{"compound": "amorphous ternary oxide containing indium and zinc in a mole ratio of 1 to 3", "system": "O atom (bonded to 1 In and 2 Zn; 3.11 Å from the defect) at an O vacancy (charge +2; the missing O was bonded to 1 In and 3 Zn; nearest metals Zn at 2.0 Å, Zn at 2.3 Å, In at 2.6 Å, Zn at 2.7 Å and Zn at 3.3 Å)", "method": "HSE06 on r2SCAN geometries", "remark": "such values missed their lab check; a learned potential made the glass; the sign means little, as η is near 1", "¹⁷O quadrupolar coupling constant C_Q [MHz]": -3.13}
{"compound": "Ir(CH3C(O)CC(CH3)O)(CO)2 adsorbed on the Ir(111) surface", "method": "rev-vdW-DF2", "remark": "this method missed its lab check", "ΔE_f [Ir(s), CH4(g), H2O(g), H2(g) reference] [eV]": 7.03}
{"compound": "TiN(111) with 1 ML NH on the next N sites and adsorbed HfI4", "system": "intact molecule, surface coverage 1.08 nm^-2", "method": "vdW-DF2", "remark": "not checked against measurements; an idealized termination", "adsorption energy (negative if bound) [eV]": -0.58}
{"compound": "Hf in place of one Ru atom 0.2 Å below the Ru/Si-terminated CsCl-type RuSi(110) surface", "method": "r2SCAN+rVV10 on rescaled rev-vdW-DF2 geometries", "remark": "the same calculation in rev-vdW-DF2 missed its lab check on pure metals", "ΔE_sub (Hf from Hf(s), Ru to Ru(s)) [eV]": -0.16, "segregation energy relative to the equivalent site 4.2 Å below the surface (negative if this site is favored) [eV]": -2.17}
{"compound": "As2HfNi4", "space_group": "P42/mnm", "system": "cell and coordinates from the r²SCAN meta-GGA", "method": "r2SCAN", "resistivity–mean free path product for transport along a, constant-λ approximation [×10⁻¹⁶ Ω m²]": 14.2, "resistivity–mean free path product for transport along c, constant-λ approximation [×10⁻¹⁶ Ω m²]": 9.38, "resistivity-mean free path product ρλ in the constant-λ approximation (from the orientationally averaged conductivity) [×10⁻¹⁶ Ω m²]": 12.1}
{"compound": "unsupported (01-12) slab of corundum-type α-Al2O3 (space group R-3c) containing 8 cation layers", "system": "-2% biaxially strained bare slab, indexed to a 4.8 × 4.8 × 13.0 Å cell", "method": "one-shot HSE06 on r2SCAN+rVV10 orbitals and geometries", "remark": "not checked against measurements", "surface energy γ (mean of both faces, relative to the equally strained crystal) [J/m2]": 1.85, "energy relative to the bulk α (corundum, R-3c) phase without strain [meV per cation]": 366.2, "energy of the equally strained crystal that it was cut from relative to the bulk α (corundum, R-3c) phase without strain [meV per cation]": 29.3}
{"compound": "the gas-phase dissociative electron attachment e⁻ + Co(allyl)(CO)3 → Co(allyl)(CO)2⁻ + CO", "method": "ωB97M-V//ωB97X-D3(BJ)", "remark": "not checked against measurements; the double hybrid and the other functionals disagree", "thermodynamic threshold (T = 0 K) [eV]": 0.07}
{"compound": "vitreous Si4O5N2", "system": "reaction Si-O + HF → Si-F + H-O of one molecule with one Si-O bond, site selected as typical, Si–O distance 1.59 Å, first shell of 4 O for the attacked Si and 2 Si for the leaving O, Si–O–Si = 128°", "method": "rev-vdW-DF2 on r2SCAN+rVV10 geometries", "remark": "the same calculation in r2SCAN+rVV10 missed its lab check on reaction energies; a learned potential made the glass; the attacked bond doesn't fully break", "energy of reaction from the separated gas molecule and glass, negative when energetically favored [eV]": 0.67}
{"compound": "tricarbonyl(1,3-cyclohexadiene)ruthenium adsorbed on bare β-Mo2N(001)", "system": "coverage 0.69 per nm², intact", "method": "rev-vdW-DF2", "remark": "the surface is metastable, as it has a lower form; at best metastable, as a reacted form is lower in r2SCAN+rVV10", "shortest bond length between an C atom of the adsorbate and an Mo atom of the surface [Å]": 2.17}
{"compound": "second intermediate species formed as HF splits the gallium–phosphorus bond of Ga(OH)2(H2O)-PH2 (a cluster mimicking GaP) in aqueous solution", "system": "no further explicit waters, etchant at 1 mol/L, a path on which the metal first binds the new group; at this point: with the bond whole and a new group other than water on the metal", "method": "B3LYP-D4/C-PCM", "length of the Ga–P bond to the leaving group [Å]": 2.421, "new Ga–F bond length [Å]": 1.831, "angle subtended at the central atom by the added group and the leaving group [°]": 101}
{"compound": "Zr2Si(110)-Zr (CuAl2 prototype), flat clean surface", "system": "cleavage plane chosen to leave the surface layer 0.87 Å above the adjacent (Si) layer, primitive (1×1) cell", "method": "r2SCAN", "top interlayer relaxation Δd_12 (negative = contraction) [%]": -18.0}
{"compound": "aqueous-phase deprotonation [Y(H2O)8]³⁺ → [Y(OH)(H2O)7]²⁺ + H⁺", "method": "LC-ωPBE-D3(BJ)/SMD//B3LYP-D4 with no outer waters and a literature proton hydration energy", "remark": "the same calculation in ωB97M-V/SMD missed its lab check; the method's mean absolute error on like measurements is 4.1 log units", "pKa (25 °C)": 9.9}
{"compound": "gaseous TiF3⁻", "system": "singlet, anion of: titanium trifluoride", "method": "r2SCAN-D4//ωB97X-D3(BJ)", "relative electronic energy of the triplet (singlet = 0) [eV]": 0.12}
{"compound": "substitutional Be on the Zn site at the 180° domain wall lying in the (21-30) plane of wurtzite ZnO", "system": "IDB* inversion domain boundary, kinks every 2½ unit cells, wall step by motion of these kinks, defect charge 0, 1 defect per 89 Å² of wall", "method": "PBEsol on r2SCAN+rVV10 geometries", "remark": "not checked against measurements", "binding energy between defect and domain wall, E_b > 0 for attraction [eV]": 0.093, "magnitude of ΔE between the domains on either side of the wall [eV]": 0.000}
{"compound": "Sr-substituted polar orthorhombic ZrO2 with Sr on 6.25% of cation sites and 3.12% of the O sites vacant to compensate it", "system": "zero pressure, one Zr30Sr2O62 SQS", "method": "r2SCAN+rVV10", "V/N_cation [Å^3]": 34.42, "average anion off-centering along the polar direction, relative to the fluorite sites [Å]": 0.277}
{"compound": "monoclinic HfO2", "space_group": "P21/c", "system": "W on Hf's site, charge +2, atom: Hf with 7 O at 2.03 to 2.21 Å, 3.9 Å from the defect", "method": "r2SCAN ΔSCF", "remark": "such values missed their lab check, which had only other elements; the frozen core may make Hf's shifts 10 to 20% too large", "binding-energy shift of the Hf 4f photoemission peak from its position in the defect-free material [eV]": 0.54, "initial-state Hf 4f binding-energy shift with respect to the pristine crystal [eV]": 0.55, "core-hole screening component of the hafnium 4f XPS chemical shift vs. the defect-free crystal [eV]": -0.01}
{"compound": "Si (001) (2×1 phase, H-capped elsewhere)", "system": "band of the Si-Si stretch of SiH3 bonded to Si (mixed with the motion of the slab's own bonds; one mode per cell) at the reacting site after the step Si2H6(g) → SiH3* + SiH3* (at neighbouring atoms of two dimers in one row (bare Si and bare Ge)), supercell cross-section 2.4 nm²", "method": "PBEsol", "remark": "the product may have lower forms", "mean bond distance of the stretching bonds [Å]": 2.347}
{"compound": "slab model of the monoclinic Hf0.5Zr0.5O2 (001) surface (P21/c, free-standing, 6 cation layers)", "system": "alternating Hf/Zr layers, coverage of 1 HF per 27 Å² surface cell on each side", "method": "r2SCAN+rVV10", "remark": "not checked against measurements", "surface energy γ (mean of both faces, relative to the crystal and free HF at 0 K) [J/m2]": 0.30, "E_rel w.r.t. monoclinic P21/c bulk and HF(g) at 0 K [meV per cation]": 84.9, "energy of the parent bulk crystal relative to the bulk monoclinic (P21/c) phase [meV per cation]": 0.4, "total-energy change on adsorption per HF added to the pristine slab (negative if stabilizing) [eV]": -2.688}
{"compound": "2H-aluminium nitride", "method": "RPBE//rev-vdW-DF2", "remark": "not checked against measurements", "harmonic ΔG of formation from Al(s) + N2(g) at 200 °C and 1 bar N2 [eV per atom]": -0.941, "harmonic ΔG of formation from Al(s) + N2(g) at 300 °C and 1 bar N2 [eV per atom]": -0.887, "harmonic ΔG of formation from Al(s) + N2(g) at 400 °C and 1 bar N2 [eV per atom]": -0.833}
{"compound": "amorphous In-Ga-Zn-O (In:Ga:Zn = 2:1:2)", "system": "In atom (neighbours O at 2.12, 2.13, 2.16, 2.22, 2.24 and 2.35 Å; nearest metal Ga at 3.14 Å), melt-quench model no. 2, without defects", "method": "r2SCAN ΔSCF", "remark": "not checked against measurements; a learned potential made the glass", "In 3d core-level binding energy shift relative to the In average in the defect-free film [eV]": 0.09}
{"compound": "cubic diamond (carbon)", "system": "substitutional sulfur (S_C), lowest-energy configuration for each charge state", "method": "r2SCAN", "lowest principal elastic dipole moment at charge 0 (positive sign: defect expands the lattice) [eV]": -1.2, "median of the three elastic dipole tensor eigenvalues for the defect with charge 0 (positive when the crystal tends to expand) [eV]": 14.7, "largest principal value of the elastic dipole tensor in charge state 0 (positive for lattice expansion) [eV]": 59.1}
{"compound": "alpha-quartz silicon(IV) oxide", "system": "complex of a carbon-for-silicon substitution and a hydrogen interstitial (C_Si–H_i), lowest-energy configuration for each charge state", "method": "HSE06", "remark": "not checked against measurements", "Ω_rel for q = -1 with E_F at the valence-band maximum [Å^3]": -2.8, "defect relaxation volume in charge state -1 at E_F = E_CBM [Å^3]": -19.6, "biaxial strain coefficient of the formation energy ((001) plane, tensile strain positive) in charge state -1, Fermi energy at the valence-band maximum [meV/%]": 19, "strain derivative of the defect formation energy for uniaxial stress along [100] (tensile strain positive), charge state -1, E_F at the VBM, minimum over defect orientations [meV/%]": -20, "formation energy change per unit tensile strain under [100] uniaxial stress, highest value over orientations, q = -1, E_F at the valence band maximum [meV/%]": 46}
{"compound": "Ir2Y5", "space_group": "C2/c", "system": "relaxed using the r2SCAN functional, b the shortest axis and a the longest", "method": "r2SCAN", "resistivity-mean free path product ρλ in the constant-λ approximation (from the orientationally averaged conductivity) [×10⁻¹⁶ Ω m²]": 31.0}
{"compound": "Mn single atom on a free-standing 1H-MoTe2 monolayer with a single O-for-Te substitution in the top Te layer", "method": "HSE06+rVV10 on r2SCAN+rVV10 geometries", "remark": "the same calculation in r2SCAN+rVV10 missed its lab check", "adsorption energy at the most stable site, relative to the isolated atom (positive = bound) [eV]": 1.54, "relative energy of the permeation transition state (reference: isolated atom) [eV]": -0.06, "energy at the most stable site relative to an adatom on the pristine sheet [eV]": -0.83, "saddle-point energy for permeation through the sheet, relative to an adatom on the pristine sheet [eV]": 0.65}
{"compound": "RhCl(CO)2(ads) → RhCl(CO)(ads) + CO(ads) on Rh(211)", "method": "r2SCAN+rVV10//rev-vdW-DF2", "remark": "this method puts whole depositions too far uphill; the slab's lower magnetic state isn't used", "reaction energy with each species adsorbed separately [eV]": -0.55}
{"compound": "gas-phase dissociative ionization e⁻ + Se(OH)(OEt) → Se(OH)⁺ + OEt + 2 e⁻", "method": "CCSD(T)//ωB97X-D3(BJ)", "remark": "not checked against measurements; a structure keeps a stray imaginary mode", "thermodynamic threshold (T = 0 K) [eV]": 11.66}
{"compound": "amorphous In-Ga-Zn-O (In:Ga:Zn = 1:3:6)", "system": "Zn atom (bonded to 4 O at 1.90 to 2.14 Å), melt-quench model no. 4, without defects", "method": "LAK on r2SCAN geometries", "remark": "such values missed their lab check; a learned potential made the glass", "nuclear quadrupole coupling constant C_Q of ⁶⁷Zn [MHz]": 27.4}
{"compound": "epitaxial V film lattice-matched in plane to the bare ZrN(100) substrate", "method": "PBEsol", "remark": "the same calculation in r2SCAN+rVV10 missed its lab check on wetting", "differential formation energy per atom of monolayer 1, unstrained bulk metal reference (wetting if negative) [eV]": 1.39, "energy change per atom on transferring metal from its unstrained bulk to monolayer 2 [eV]": -0.63, "energy change per atom on transferring metal from its unstrained bulk to monolayer 3 [eV]": 0.12, "first-monolayer wetting energy per unit area relative to the bulk metal (negative = wetting) [J/m2]": 2.13}
{"compound": "rock salt ZnO with Ca on 33.3% of the cation sites", "system": "stress-free, one quasi-random Zn32Ca16O48 cell", "method": "LDA", "remark": "not checked against measurements", "a-axis lattice constant [Å]": 4.389}
{"compound": "clean Ru(0001)", "system": "C atom (bonded to 3 C and Ru; one of 2 alike) of intact adsorbed Ru(EtCp)2, surface coverage 0.99 nm⁻²", "method": "r2SCAN ΔSCF on r2SCAN+rVV10 geometries", "remark": "its lab check passed, but had no case like this; at best metastable, as a reacted form is lower; the hole is probably overscreened in this small cell; a charge-transfer final state, so the main line may lie higher", "C 1s core-level binding energy relative to E_F (calibrated against one experimental peak) [eV]": 285.36}
{"compound": "two-atom system of uncharged Rh and Bi in free space", "system": "lowest-energy electronic solution found, vs. two non-interacting atoms", "method": "scalar-relativistic CCSD(T)", "remark": "not checked against measurements; lacks spin-orbit coupling, which matters here", "interaction energy at a separation of 1.2 Å [eV]": 135.7, "interaction energy at a separation of 1.3 Å [eV]": 88.06, "interaction energy at a separation of 1.4 Å [eV]": 56.73, "interaction energy at a separation of 1.5 Å [eV]": 35.67, "interaction energy at a separation of 1.6 Å [eV]": 21.56, "interaction energy at a separation of 1.8 Å [eV]": 6.443}
{"compound": "hydroxylated monoclinic ZrO2(-111), with 4.5 bridging OH per nm²", "system": "reaction C3H9OSi* + H2 → C3H10OSi + H* at a full inhibitor layer of (dimethylamino)trimethylsilane (bound by SiMe3(NMe2) + H* → SiC3H9* + C2H7N; 3.0 per nm²), 1.33 nm² cell", "method": "optB88-vdW//r2SCAN+rVV10", "remark": "r2SCAN+rVV10 missed its lab check on layers' densities and losses; a higher saddle may lie on the way; a lower path may exist", "energy barrier with respect to the adsorbed state [eV]": 1.25, "TS energy relative to separated reactants [eV]": 1.19}